- Ge7Sb in R3m, no. 160: r2SCAN (remark: doubtful: the cell and its end members may not have kept one structure) energy of mixing from Sb and Ge in the R-3m structure 54.66 meV/atom
- Ge5Sb3 in Pm-3m, no. 221: LDA (remark: doubtful: it includes the strain energy of another functional's geometry) energy of mixing from Sb and Ge in the R-3m structure 24.42 meV/atom